DFT results

We ran DFT-r2SCAN on Pb_Al in monoclinic AlMoB (C2/c, no. 15) (1 of 10 replaced) (remark: doubtful: it includes the strain energy of another functional's geometry) and found that its ΔE_sub is 3.55 eV.